compound	space group	method	calculated band gap [eV]
BiSbSe3	C2, monoclinic	WC	0.25